First-principles data

ThO(CO3) (Pmma), (100) surface by r2SCAN+rVV10 => ionization energy 6.24 eV
SnTa3S6 (P6322) by r2SCAN+rVV10 => magnetic moment 0.00 μB per atom
Cs6Mg5As4S2 (Ibam) by DD-RSH-CAM => calculated band gap by DD-RSH-CAM 2.89 eV
AuSbTe (P213) by r2SCAN => calculated band gap 0.00 eV
Ge31As12 (R32) by HSE06 => calculated band gap 1.57 eV
HgInGaSe2S2 (C2) by r2SCAN => binding energy of a hydrogen-like donor 16.86 meV, orbital radius of a hydrogen-like donor 35.4 Å, static permittivity that screens a point charge 12.1
Ga8B7N7Cl24 (P1) by r2SCAN => density 2.42 g/cm³, energy above competing phases 8 meV/atom, cohesive energy 4.14 eV/atom
ordered Ba0.5Ca0.5H2 (P4/nmm) by HSEsol => calculated band gap 2.37 eV
CdGeN2 (I-42d) by r2SCAN => shear modulus 74 GPa, Young's modulus 193 GPa
Sc3Ti2Ge3 (P63/mcm) by r2SCAN => magnetic moment 0.32 μB per atom
Hf2TaGaC2 (P-3m1) by r2SCAN => density 12.21 g/cm³, energy above competing phases 40 meV/atom, cohesive energy 7.28 eV/atom, states at Fermi level 0.23 per eV per atom
Mg2Sn3Se7S (P213), interstitial Cu by r2SCAN+rVV10 (remark: may include the filling of a band) => binding energy of one added Cu atom 0.15 eV
BiCuS (P1), (010)-oriented surface by r2SCAN => surface energy 0.27 J/m²
AgBe6Au11O24 (C2/m), (201)-oriented surface by HSE06, as a correction to r2SCAN+rVV10 => ionisation energy by HSE06 9.16 eV, electron affinity by HSE06 6.80 eV
BaCuSi (Immm) by r2SCAN => formation energy -0.31 eV per atom
LaNi2 (P63/mmc), (10-11)-oriented surface, spin polarization neglected by r2SCAN => work function 2.49 eV
Ca8AuTa15O48 (P1) by r2SCANh => volume 12.8 Å³ per atom
MnHfN2 (Pna21), (210) surface by r2SCAN => surface energy 1.78 J/m²
AgFeW2O8 (P2/c) by r2SCAN+U => formation energy -1.86 eV per atom
CdI2-type silicon disulfide, (0001)-oriented surface by r2SCAN+rVV10 => surface energy 0.15 J/m²
MgSi2B12 (Cm) by r2SCAN => density 2.45 g/cm³, energy above competing phases 80 meV/atom, cohesive energy 5.74 eV/atom
La3Ga2CrO9 (C2) by r2SCAN => formation energy -3.04 eV per atom
ordered Sr0.5Ca0.5I2 (P212121), (010)-oriented surface by r2SCAN+rVV10 => surface energy 0.34 J/m²
Ti2CO (P4/nmm) by r2SCAN => bulk modulus 233 GPa